First-principles data

Pt(100)|MgO|NiO|MgO at +0.6% strain / PBE+U / workfunction: 3.57 eV / ordering energy ΔE: 92.7 meV / work of separation: 0.720 J/m^2